First-principles data

Crystal & Space group & Functional & Remark & net spin moment [Bohr magnetons per atom] \\
\hline
Mg₃Au & P6₃/mmc & DFT-r2SCAN & - & 0.00 \\
Sr₂Pt₇ZnP₃ & I-4m2 & DFT-r2SCAN & - & 0.00 \\
CrB-type SrSi & - & DFT-r2SCAN & - & 0.00 \\
CsAsSe3 & P21 & DFT-r2SCAN & - & 0.00 \\
SrSiTeO₆ & P312 & r²SCAN+rVV10 & - & 0.00 \\
Sc2GeTe4 & R-3m & DFT-r2SCAN & - & 0.00 \\
BaCd(SeO₃)₂ & Pnma & DFT-r2SCAN & - & 0.00 \\
HfZnAl & Imma & DFT-r2SCAN & the magnetic order is undecided & 0.00 \\
SrMg₂Au & Cmcm & DFT-r2SCAN & - & 0.00 \\
TiSiO₄ & F-43m & r²SCAN+rVV10 & - & 0.00 \\
ordered Cd₀.₆Zn₀.₄Te₀.₂Se₀.₈ & Imm2 & r²SCAN+rVV10 & - & 0.00 \\
CsNiFeF₆ & Imma & r²SCAN+U & - & 0.33 \\
Sr7MnSn8F48 & Fm-3m & r²SCAN0 & the magnetic order is undecided & 0.08 \\
MgPdF6 & R-3 & DFT-r2SCAN & - & 0.00 \\
Y₄Pt₃Si & P2₁/m & DFT-r2SCAN & - & 0.00 \\
Ca₇Ce₈Re₈CuH₄₈ & R3m & DFT-r2SCAN & the magnetic order is undecided & 0.10 \\
enargite-type Cu₃PSe₄ & - & r²SCAN+rVV10 & - & 0.00 \\
Mn₆FeZnN₂ & P4/mmm & DFT-r2SCAN & the magnetic order is undecided & 0.00 \\
W₂AlSi₃ & P4mm & r²SCAN+rVV10 & - & 0.00 \\
Ba₃O₂Br & P-3m1 & DFT-r2SCAN & - & 0.00 \\
CrTaO4 & I41md & DFT-r2SCAN & the magnetic order is undecided & 0.50 \\
Mg₁₆Ti₇SnO₃₂ & C2 & r²SCANh & - & 0.00 \\
KBiO₂ & C2/c & DFT-HSE06 & - & 0.00 \\
LiDy₄Se₅ & I4/m & DFT-r2SCAN & 4f moments left out & 0.00 \\
PdSeO₃ & P2₁/m & r²SCAN+rVV10 & - & 0.00 \\
CdNbOF5·4H2O & P21 & r²SCAN+U+rVV10 & - & 0.00 \\
Ag₂₃Cu(PO₄)₈ & I-4 & r²SCANh & - & 0.00 \\
Ga12Al4P15N & R3m & r²SCANh & - & 0.00 \\
AgCuS & Cmcm & HSEsol & - & 0.00 \\
AgZn₂AlSe₄ & I-42m & DFT-r2SCAN & - & 0.00 \\
AcPtI & P-3m1 & DFT-r2SCAN & - & 0.00 \\
KNa₂CrO₄ & I-42m & r²SCAN+U & - & 0.00 \\